DFT results

* polar tetragonal (P4mm) PbTiO3(001) slab between the (001) faces of two short-circuited vanadium electrodes, 17 cation layers, PbO-terminated, bcc V strained to match the film, abrupt interfaces, single domain: HSE06 band edges on the r2SCAN+rVV10 line-up (remark: this method missed its lab check; the electrode is strained by up to 7.9%; carriers spilled into the film in r2SCAN+rVV10, so barriers and fields reflect a pinned band edge, not the interface) electron injection barrier at the electrode from which the polarization points away 0.46 eV, n-type Schottky barrier with polarisation pointing towards the interface 0.56 eV, Φp (P pointing away from the interface) 2.50 eV, p-type Schottky barrier with polarisation pointing towards the interface 2.40 eV
* short-circuited Zr(0001)/Hf0.5Zr0.5O2(001)/Zr(0001) capacitor with a polar Pca2_1 film, single-domain ordered-alloy slab with 8 cation planes, hexagonal close-packed zirconium strained to match it, abrupt contacts, P = 0 for cubic fluorite: r2SCAN+rVV10 (remark: the same calculation in HSE06 missed its lab check; the electrode is strained by up to 6.6%; an electrode reconstructed) electron injection barrier at the electrode from which the polarization points away 0.89 eV, n-type Schottky barrier with polarisation pointing towards the interface 1.34 eV, Φp (P pointing away from the interface) 3.71 eV, p-type Schottky barrier with polarisation pointing towards the interface 3.27 eV
* a shorted capacitor of tetragonal (P4mm) BaTiO3 (001) between Pt(001) electrodes, 21 cation planes thick, ending in TiO2, fcc Pt strained to fit the film, abrupt single-domain model: spin-polarized r2SCAN+rVV10 on geometries relaxed without spin (remark: the same calculation in HSE06 missed its lab check; carriers spilled into the film in r2SCAN+rVV10, so barriers and fields reflect a pinned band edge, not the interface) electron injection barrier at the electrode from which the polarization points away 0.34 eV, n-type Schottky barrier with polarisation pointing towards the interface -0.25 eV, Φp (P pointing away from the interface) 1.87 eV, p-type Schottky barrier with polarisation pointing towards the interface 2.47 eV
* TiC(001)/P4mm-KNbO3(001)/TiC(001) capacitor under short-circuit boundary conditions, 16 cation planes thick, ending in NbO2 below and KO above, rock-salt TiC strained to fit the film, abrupt single-domain model, polarized toward the top interface: HSE06 band edges on the r2SCAN+rVV10 line-up (remark: this method missed its lab check; the electrode is strained by up to 8.1%; sensitive to the k-mesh; carriers spilled into the film in r2SCAN+rVV10, so barriers and fields reflect a pinned band edge, not the interface) electron injection barrier at the electrode from which the polarization points away 0.32 eV, n-type Schottky barrier with polarisation pointing towards the interface -0.30 eV, Φp (P pointing away from the interface) 2.59 eV, p-type Schottky barrier with polarisation pointing towards the interface 3.20 eV
* polar o-phase (Pca21) Hf0.5Zr0.5O2 (111) layer between two grounded Cr (111) contacts, tFE = 6 cation layers, cation-ordered, Cr (bcc) strained to the FE, abrupt interfaces, single domain, P referenced to Fm-3m fluorite: PBEsol on r2SCAN+rVV10 geometries (remark: the same calculation in HSE06 missed its lab check; the electrode is strained by up to 6.0%; sensitive to spin) electron injection barrier at the electrode from which the polarization points away 0.90 eV, n-type Schottky barrier with polarisation pointing towards the interface 1.26 eV, Φp (P pointing away from the interface) 3.14 eV, p-type Schottky barrier with polarisation pointing towards the interface 2.78 eV
* short-circuited Ru(0001)/Hf0.5Zr0.5O2(111)/Ru(0001) capacitor with a polar Pca2_1 film, 6 cation planes thick, ordered alloy, at -2% biaxial strain, hcp Ru strained to fit the film, abrupt single-domain model, polarization counted from cubic fluorite: PBEsol on r2SCAN+rVV10 geometries (remark: the same calculation in HSE06 missed its lab check) electron injection barrier at the electrode from which the polarization points away 1.54 eV, n-type Schottky barrier with polarisation pointing towards the interface 1.75 eV, Φp (P pointing away from the interface) 2.52 eV, p-type Schottky barrier with polarisation pointing towards the interface 2.32 eV
* polar o-phase (Pca21) ZrO2 (111) layer between two grounded Cu (111) contacts, tFE = 6 cation layers, Cu (fcc) strained to the FE, abrupt interfaces, single domain, P referenced to Fm-3m fluorite: r2SCAN+rVV10 (remark: the same calculation in HSE06 missed its lab check; the electrode is strained by up to 5.3%) electron injection barrier at the electrode from which the polarization points away 1.49 eV, n-type Schottky barrier with polarisation pointing towards the interface 1.35 eV, Φp (P pointing away from the interface) 2.91 eV, p-type Schottky barrier with polarisation pointing towards the interface 3.05 eV
* wurtzite GaN(0001) sandwiched between short-circuited Ru(0001) electrodes, 8 cation planes thick, hcp Ru strained to fit the film, abrupt single-domain model: HSE06 band edges on the r2SCAN+rVV10 line-up (remark: this method missed its lab check; in GaN, electron barriers came out too high and hole barriers too low) electron injection barrier at the electrode from which the polarization points away 1.36 eV, n-type Schottky barrier with polarisation pointing towards the interface 1.91 eV, Φp (P pointing away from the interface) 1.88 eV, p-type Schottky barrier with polarisation pointing towards the interface 1.33 eV
* a shorted capacitor of polar (Pca21) HfO2 (111) between Al(111) electrodes, 6 cation planes thick, fcc Al strained to fit the film, abrupt single-domain model, polarization counted from cubic fluorite: HSE06 band edges on the r2SCAN+rVV10 line-up (remark: this method missed its lab check) electron injection barrier at the electrode from which the polarization points away 1.72 eV, n-type Schottky barrier with polarisation pointing towards the interface 1.88 eV, Φp (P pointing away from the interface) 4.41 eV, p-type Schottky barrier with polarisation pointing towards the interface 4.24 eV
* hexagonal wurtzite AlN(0001) slab between the Ta-terminated (111) surfaces of two TaC electrodes shorted together, film: 8 cation layers, single domain, electrodes: cubic (B1) TaC strained to film, interfaces: abrupt: TASK on r2SCAN+rVV10 geometries (remark: the same calculation in HSE06 missed its lab check) electron injection barrier at the electrode from which the polarization points away 3.41 eV, n-type Schottky barrier with polarisation pointing towards the interface 2.47 eV, Φp (P pointing away from the interface) 2.58 eV, p-type Schottky barrier with polarisation pointing towards the interface 3.52 eV
* hexagonal wurtzite AlN(0001) slab between the Ti-terminated (111) surfaces of two TiN electrodes shorted together, film: 16 cation layers, single domain, electrodes: cubic (B1) TiN strained to film, interfaces: abrupt: LDA on r2SCAN+rVV10 geometries (remark: the same calculation in HSE06 missed its lab check; sensitive to spin) electron injection barrier at the electrode from which the polarization points away 1.93 eV, n-type Schottky barrier with polarisation pointing towards the interface 2.19 eV, Φp (P pointing away from the interface) 2.39 eV, p-type Schottky barrier with polarisation pointing towards the interface 2.14 eV
* W(110)/w-AlN(0001)/W(110) capacitor in short circuit, tFE = 6 cation layers, W (bcc) strained to the FE, abrupt interfaces, single domain: r2SCAN+rVV10 (remark: the same calculation in HSE06 missed its lab check; the film is so thin that its interfaces distort its middle) electron injection barrier at the electrode from which the polarization points away 2.08 eV, n-type Schottky barrier with polarisation pointing towards the interface 2.97 eV, Φp (P pointing away from the interface) 2.87 eV, p-type Schottky barrier with polarisation pointing towards the interface 1.99 eV